Relaxed structures from a DFT study of anatase TiO2 with 1 Be for Ti and 1 W for Ti in 16 formula units; lowest arrangement found, stress-free

They can include metastable forms, forms that only their symmetry keeps from distorting, and reference structures, such as a clean host or a free molecule. Many lattices were held, and may come from another functional. Learned potentials proposed many of the starting structures, and made any amorphous part.

A crystal, started in the anatase structure (1 Be, 32 O, 14 Ti and 1 W atoms), loosely relaxed in PBEsol with the lattice free:
48
Lattice="7.5355 0.0021 -0.0014 0.0021 7.5247 -0.0037 -0.0017 -0.0045 9.5682" pbc="T T T"
Ti 0.002 3.733 0.018
Ti 0.003 7.509 -0.001
W 3.772 3.552 0.123
O 0.014 1.868 0.397
O 7.529 5.619 0.384
O 3.777 5.582 0.587
O 3.735 0.238 1.926
O 3.735 3.285 1.899
O 0.01 3.758 1.979
O 0.01 7.496 1.96
Ti 7.527 1.874 2.43
Ti 7.526 5.642 2.371
Ti 3.757 6.041 2.446
Be 3.48 1.777 2.692
O 1.853 1.81 2.844
O 5.728 1.819 2.822
O 1.907 5.66 2.785
O 5.62 5.668 2.777
O 3.745 1.806 4.321
O 7.532 5.583 4.336
O 0.008 1.961 4.445
O 3.763 5.773 4.395
Ti 1.868 1.864 4.748
Ti 5.597 1.865 4.651
Ti 1.869 5.642 4.776
Ti 5.655 5.644 4.775
O 5.712 0.004 5.182
O 1.953 3.767 5.206
O 5.574 3.759 5.185
O 1.809 7.515 5.2
O 5.756 5.636 6.732
O 1.976 1.88 6.812
O 5.552 1.882 6.809
O 1.775 5.635 6.753
Ti 5.672 0.031 7.133
Ti 1.899 3.771 7.129
Ti 5.64 3.754 7.106
Ti 1.86 0.013 7.158
O 3.77 7.329 7.538
O 7.531 0.078 7.579
O 7.533 3.7 7.631
O 3.77 3.912 7.607
O 1.883 7.422 9.145
O 5.653 7.437 9.146
O 1.928 3.79 9.223
O 5.607 3.775 9.232
O 3.759 1.798 9.374
Ti 3.778 7.396 9.455

A crystal, started in the anatase structure (1 Be, 32 O, 14 Ti and 1 W atoms), relaxed in PBEsol with the lattice free:
48
Lattice="7.5355 0.0045 -0.0037 0.0045 7.5951 -0.0468 -0.0046 -0.0582 9.4955" pbc="T T T"
Ti 0.014 7.567 -0.013
O 3.786 1.822 0.444
O 7.504 1.883 0.401
O 3.804 5.642 0.407
O 0.007 5.693 0.383
O 0.01 -0.007 2.002
O 7.512 3.781 1.972
O 3.742 7.567 1.976
O 3.786 3.783 2.241
Ti 7.528 1.922 2.336
W 3.755 2.013 2.251
Ti 7.536 5.701 2.342
Ti 3.752 5.764 2.371
O 5.612 1.843 2.719
O 1.908 1.881 2.711
O 5.651 5.701 2.747
O 1.879 5.666 2.753
O 3.758 1.749 4.301
O 7.532 1.865 4.317
O 7.535 5.611 4.322
O 3.763 5.7 4.354
Ti 5.651 5.607 4.719
Ti 5.645 1.814 4.793
Ti 1.881 1.85 4.831
Ti 1.872 5.583 4.756
O 1.929 3.727 5.112
O 5.603 3.726 5.097
O 1.839 7.536 5.134
O 5.692 7.535 5.105
O 5.565 1.837 6.708
O 1.982 1.852 6.738
O 1.8 5.635 6.716
O 5.751 5.649 6.68
Ti 5.69 3.729 7.105
Ti 1.876 7.505 7.07
Ti 5.674 7.504 7.071
Ti 1.949 3.742 7.25
O 0 0.019 7.539
O 7.523 3.667 7.452
O 3.799 3.973 7.527
O 3.773 7.441 7.484
O 5.65 3.821 9.05
Be 4.163 4.322 9.04
O 1.815 3.741 9.079
O 1.89 7.518 9.075
O 5.654 7.505 9.06
Ti 3.774 7.428 9.433
Ti 0.008 3.724 9.463

A crystal, started in the anatase structure (1 Be, 32 O, 14 Ti and 1 W atoms), relaxed in r2SCAN+rVV10 with the lattice free:
48
Lattice="7.5436 0.0049 -0.0049 0.0049 7.6014 -0.0444 -0.006 -0.0555 9.4656" pbc="T T T"
Ti 0.014 7.578 -0.01
O 3.792 1.834 0.432
O 7.505 1.885 0.398
O 3.805 5.65 0.4
O 0.009 5.7 0.379
O 0.013 -0.006 2.004
O 7.515 3.785 1.973
O 3.742 7.579 1.968
W 3.757 2.026 2.231
O 3.794 3.788 2.241
Ti 7.533 1.924 2.333
Ti 7.542 5.706 2.336
Ti 3.753 5.774 2.365
O 5.613 1.843 2.703
O 1.912 1.889 2.692
O 1.881 5.668 2.741
O 5.655 5.71 2.733
O 3.76 1.746 4.286
O 7.538 1.874 4.308
O 7.542 5.608 4.313
O 3.766 5.716 4.348
Ti 1.871 5.582 4.745
Ti 5.656 5.609 4.705
Ti 5.642 1.812 4.772
Ti 1.885 1.851 4.814
O 1.941 3.73 5.094
O 5.601 3.728 5.076
O 1.833 7.544 5.115
O 5.705 7.542 5.085
O 5.555 1.837 6.69
O 1.999 1.853 6.722
O 1.791 5.639 6.704
O 5.768 5.652 6.664
Ti 1.876 7.512 7.048
Ti 5.7 3.726 7.084
Ti 5.68 7.509 7.05
Ti 1.962 3.743 7.238
O 7.531 3.656 7.426
O -0.002 0.03 7.511
O 3.805 3.991 7.51
O 3.776 7.434 7.454
O 5.654 3.831 9.028
Be 4.186 4.352 9.008
O 5.658 7.513 9.039
O 1.814 3.738 9.063
O 1.891 7.534 9.054
Ti 0.006 3.731 9.437
Ti 3.775 7.438 9.403

A crystal, started in the anatase structure (1 Be, 32 O, 14 Ti and 1 W atoms), relaxed in LDA with the lattice free:
48
Lattice="7.4757 0.0037 -0.005 0.0037 7.5321 -0.0435 -0.0062 -0.0542 9.4044" pbc="T T T"
Ti 0.012 7.507 -0.012
O 3.756 1.818 0.414
O 7.448 1.867 0.393
O 0.005 5.646 0.375
O 3.771 5.591 0.4
O 0.012 -0.006 1.988
O 7.451 3.751 1.958
O 3.71 7.512 1.95
W 3.726 1.993 2.217
O 3.759 3.761 2.215
Ti 7.468 1.9 2.315
Ti 7.474 5.648 2.32
Ti 3.722 5.709 2.346
O 5.571 1.828 2.69
O 1.89 1.87 2.686
O 1.865 5.622 2.726
O 5.605 5.661 2.718
O 3.729 1.734 4.258
O 7.472 1.853 4.281
O 7.475 5.559 4.284
O 3.733 5.655 4.317
Ti 5.599 1.807 4.746
Ti 1.858 5.545 4.713
Ti 5.607 5.567 4.678
Ti 1.867 1.837 4.781
O 5.553 3.696 5.048
O 1.919 3.697 5.07
O 1.823 7.475 5.079
O 5.647 7.474 5.054
O 5.711 5.601 6.623
O 1.967 1.835 6.68
O 5.517 1.823 6.651
O 1.778 5.59 6.658
Ti 5.632 3.702 7.046
Ti 1.858 7.449 7.007
Ti 5.625 7.447 7.005
Ti 1.925 3.712 7.178
O 7.466 3.636 7.388
O 3.742 7.374 7.405
O -0.002 0.026 7.464
O 3.767 3.944 7.452
O 1.816 3.715 9.006
O 5.595 3.785 8.976
Be 4.104 4.26 8.968
O 1.874 7.463 8.992
O 5.607 7.45 8.98
Ti 3.742 7.368 9.34
Ti 0.01 3.698 9.374
